With DFT-PBEsol, we obtain for AlN (wurtzite), Gd content 16.7% of cation sites (film orientation (0001), +2% biaxial strain, single quasi-random Al$_{40}$Gd$_{8}$N$_{48}$ supercell, mono-domain) (remark: the same calculation in r2SCAN+rVV10 missed its lab check) a piezoelectric strain coefficient d$_{33}$,f of a clamped thin film, normal to the film plane of 8.79 pm/V.
Calculations on Ga,Sc-codoped polar orthorhombic (Pca2_1) ZrO$_{2}$ with Ga on 6.25% and Sc on 6.25% of the cation sites and compensating vacancies on 3.12% of the O sites (σ = 0, Zr$_{28}$Ga$_{2}$Sc$_{2}$O$_{62}$ SQS (one configuration), monodomain, direction 1 = longest axis, direction 3 = +P defined from the fluorite structure) with r2SCAN+rVV10 (remark: not checked against measurements; the polar phase is strongly distorted; functionals disagree widely) yield an effective d33,f of a film clamped by its substrate, along c of -6.11 pm/V.